Simulation summary

[HSE06] hafnon (hafnium orthosilicate), P_Si-Ti_Hf, charge -3, spin 1, about C1 symmetry, nucleus: O with 1 Si at 1.61 Å, 1 Hf at 2.06 Å and 1 Ti at 2.24 Å, 2.24 Å from the atom with the most spin: smallest-magnitude principal value of the ¹⁷O hyperfine tensor = -1.77 MHz, ¹⁷O principal hyperfine coupling constant (middle by magnitude) = -2.72 MHz, principal component of A(¹⁷O) with the largest absolute value = -4.74 MHz, A_iso^core(¹⁷O) = 0.32 MHz
[HSE06] tetragonal STO, point defect Os_Ti, charge +1, spin 3/2, about C1 symmetry, nucleus: O with 2 Ti at 1.87 to 2.04 Å and 2 Sr at 2.69 to 2.70 Å, 4.3 Å from the atom with the most spin (remark: some of the distortion may be the host's own): smallest-magnitude principal value of the ¹⁷O hyperfine tensor = 0.11 MHz, ¹⁷O principal hyperfine coupling constant (middle by magnitude) = 0.12 MHz, principal component of A(¹⁷O) with the largest absolute value = -1.28 MHz, A_iso^core(¹⁷O) = 0.29 MHz
[HSE06] monoclinic HfO2 (P21/c), Ti on Hf's site next to interstitial Li, charge 0, spin 1/2, about C1 symmetry, nucleus: O with 1 Ti at 2.02 Å and 2 Hf at 2.03 Å, 2.02 Å from the atom with the most spin: smallest-magnitude principal value of the ¹⁷O hyperfine tensor = -2.29 MHz, ¹⁷O principal hyperfine coupling constant (middle by magnitude) = 4.44 MHz, principal component of A(¹⁷O) with the largest absolute value = 4.97 MHz, A_iso^core(¹⁷O) = 0.42 MHz
[HSE06] rock-salt magnesia, Li_Mg-V_O, charge 0, spin 1/2, about C4v symmetry, nucleus: O with 6 Mg at 2.09 to 2.13 Å, 2.09 Å from the atom with the most spin, mean of 4 alike: smallest-magnitude principal value of the ¹⁷O hyperfine tensor = -15.0 MHz, ¹⁷O principal hyperfine coupling constant (middle by magnitude) = -15.0 MHz, principal component of A(¹⁷O) with the largest absolute value = -24.9 MHz, A_iso^core(¹⁷O) = 2.34 MHz
[HSE06] wurtzite ZnO (P63mc), Cu on Zn's site next to N on O's site, charge +3, spin 1/2, about Cs symmetry, nucleus: O with 4 Zn at 1.90 to 2.02 Å, 3.02 Å from the atom with the most spin, mean of 2 alike (remark: may be spin-contaminated): smallest-magnitude principal value of the ¹⁷O hyperfine tensor = 0.45 MHz, ¹⁷O principal hyperfine coupling constant (middle by magnitude) = 0.60 MHz, principal component of A(¹⁷O) with the largest absolute value = -3.83 MHz, A_iso^core(¹⁷O) = 0.94 MHz
[HSE06] α-quartz silicon dioxide (P3221), F_O-Hf_Si, charge 0, spin 1/2, about C1 symmetry, nucleus: O with 1 Si at 1.60 Å and 1 Hf at 1.91 Å, 4.58 Å from the atom with the most spin (remark: this charge is never the stable one): smallest-magnitude principal value of the ¹⁷O hyperfine tensor = -12.9 MHz, ¹⁷O principal hyperfine coupling constant (middle by magnitude) = -13.2 MHz, principal component of A(¹⁷O) with the largest absolute value = -22.5 MHz, A_iso^core(¹⁷O) = 2.27 MHz
[HSE06] monoclinic gallium(III) oxide, C_O-Si_Ga, charge 0, spin 1/2, on the Ga site with 4 O at a mean 1.84 Å and the O site with 3 Ga at a mean 1.87 Å, about C1 symmetry, nucleus: O with 1 Si at 1.68 Å and 2 Ga at 2.05 to 2.15 Å, 2.81 Å from the atom with the most spin: smallest-magnitude principal value of the ¹⁷O hyperfine tensor = -5.15 MHz, ¹⁷O principal hyperfine coupling constant (middle by magnitude) = -5.27 MHz, principal component of A(¹⁷O) with the largest absolute value = -12.7 MHz, A_iso^core(¹⁷O) = 1.67 MHz
[HSE06] m-zirconium dioxide, point defect Au_Zr, charge 0, spin 1/2, about C1 symmetry, nucleus: O with 1 Au at 1.98 Å and 2 Zr at 2.11 to 2.16 Å, 2.78 Å from the atom with the most spin (remark: this charge is never the stable one): smallest-magnitude principal value of the ¹⁷O hyperfine tensor = -2.23 MHz, ¹⁷O principal hyperfine coupling constant (middle by magnitude) = -2.32 MHz, principal component of A(¹⁷O) with the largest absolute value = -12.3 MHz, A_iso^core(¹⁷O) = 2.58 MHz
[HSE06] rutile germania (P42/mnm), point defect Fe_Ge, charge -1, spin 5/2, about D2h symmetry, nucleus: O with 3 Ge at 1.87 to 1.89 Å, 4.37 Å from the atom with the most spin, mean of 2 alike: smallest-magnitude principal value of the ¹⁷O hyperfine tensor = -1.27 MHz, ¹⁷O principal hyperfine coupling constant (middle by magnitude) = -1.29 MHz, principal component of A(¹⁷O) with the largest absolute value = -2.10 MHz, A_iso^core(¹⁷O) = 0.11 MHz
[HSE06] tetragonal ZrSiO4 (zirconium orthosilicate) (I41/amd), point defect Y_Zr, charge +1, spin 1, about C1 symmetry, nucleus: O with 1 Si at 1.67 Å, 1 Zr at 2.20 Å and 1 Y at 2.61 Å, with the most spin: smallest-magnitude principal value of the ¹⁷O hyperfine tensor = 19.3 MHz, ¹⁷O principal hyperfine coupling constant (middle by magnitude) = 20.0 MHz, principal component of A(¹⁷O) with the largest absolute value = -118 MHz, A_iso^core(¹⁷O) = 38.6 MHz
[HSE06] theta-aluminum oxide, Mg_Al-H_i, charge +1, spin 1/2, on the Al site with 6 O at a mean 1.93 Å, about C1 symmetry, nucleus: O with 3 Al at 1.76 to 1.90 Å, 2.94 Å from the atom with the most spin (remark: HSE06, which gave the structure, may spread the hole too far): smallest-magnitude principal value of the ¹⁷O hyperfine tensor = 0.48 MHz, ¹⁷O principal hyperfine coupling constant (middle by magnitude) = 0.56 MHz, principal component of A(¹⁷O) with the largest absolute value = -21.1 MHz, A_iso^core(¹⁷O) = 5.78 MHz
[HSE06] rutile titania, point defect Ru_Ti, charge +1, spin 3/2, about D2h symmetry, nucleus: O with 1 Ru at 1.93 Å and 2 Ti at 2.00 to 2.02 Å, 1.93 Å from the atom with the most spin, mean of 4 alike: smallest-magnitude principal value of the ¹⁷O hyperfine tensor = -4.52 MHz, ¹⁷O principal hyperfine coupling constant (middle by magnitude) = 6.17 MHz, principal component of A(¹⁷O) with the largest absolute value = -12.7 MHz, A_iso^core(¹⁷O) = 6.82 MHz
[HSE06] bixbyite indium(III) oxide (Ia-3), Sn_In-O_i, charge 0, spin 1/2, on the In site with 6 O at a mean 2.19 Å, about C1 symmetry, nucleus: O with 1 Sn at 2.08 Å, 2 In at 2.09 to 2.16 Å and 1 O at 2.14 Å, 2.14 Å from the atom with the most spin (remark: this charge is never the stable one): smallest-magnitude principal value of the ¹⁷O hyperfine tensor = -15.3 MHz, ¹⁷O principal hyperfine coupling constant (middle by magnitude) = -16.2 MHz, principal component of A(¹⁷O) with the largest absolute value = -195 MHz, A_iso^core(¹⁷O) = 51.6 MHz
[HSE06] HfZrO4 (HZO) (Pc), point defect Pt_Hf, polar orthorhombic phase, Hf and Zr in alternate (001) planes, charge +1, spin 1/2, about C1 symmetry, nucleus: O with 1 Pt at 2.03 Å, 2 Zr at 2.13 to 2.28 Å and 1 Hf at 2.47 Å, 3.16 Å from the atom with the most spin: smallest-magnitude principal value of the ¹⁷O hyperfine tensor = 0.09 MHz, ¹⁷O principal hyperfine coupling constant (middle by magnitude) = -0.48 MHz, principal component of A(¹⁷O) with the largest absolute value = -20.5 MHz, A_iso^core(¹⁷O) = 5.07 MHz
[HSE06] hexagonal La2O3 (P-3m1), F on O's site next to a vacancy of O, charge -1, spin 1, on the O site with 6 La at a mean 2.73 Å and the O site with 4 La at a mean 2.39 Å, about Cs symmetry, nucleus: O with 4 La at 2.32 to 2.41 Å, 4.54 Å from the atom with the most spin, mean of 2 alike: smallest-magnitude principal value of the ¹⁷O hyperfine tensor = 0.70 MHz, ¹⁷O principal hyperfine coupling constant (middle by magnitude) = 1.82 MHz, principal component of A(¹⁷O) with the largest absolute value = -4.50 MHz, A_iso^core(¹⁷O) = 0.99 MHz